First-principles data

| compound | space group | method | result |
|---|---|---|---|
| CaRuPtGe2 | I-4m2 | DFT-r2SCAN | second-order elastic constant C11 219 GPa; second-order elastic constant C12 88.0 GPa; second-order elastic constant C13 69.9 GPa; second-order elastic constant C33 175 GPa; second-order elastic constant C44 57.6 GPa; second-order elastic constant C66 94.2 GPa |
| V2NiRh3 | Cmmm | DFT-r2SCAN | second-order elastic constant C11 342 GPa; second-order elastic constant C12 193 GPa; second-order elastic constant C13 189 GPa; second-order elastic constant C22 360 GPa; second-order elastic constant C23 187 GPa; second-order elastic constant C33 365 GPa |
| SrNb2S4 | Pbcm | DFT-r2SCAN | second-order elastic constant C11 166 GPa; second-order elastic constant C12 41.1 GPa; second-order elastic constant C13 55.8 GPa; second-order elastic constant C22 151 GPa; second-order elastic constant C23 38.9 GPa; second-order elastic constant C33 163 GPa |
| LaYAu2 | Amm2 | DFT-r2SCAN | second-order elastic constant C11 112 GPa; second-order elastic constant C12 63.3 GPa; second-order elastic constant C13 72.1 GPa; second-order elastic constant C22 97.3 GPa; second-order elastic constant C23 59.6 GPa; second-order elastic constant C33 117 GPa |